DFT results

formula & space group & method & mean atomic volume [A^3/atom] \\
\hline
ordered Ga0.5Al0.5N & P3m1 & MACE-MPA-0 (machine-learned potential) & 11.2 \\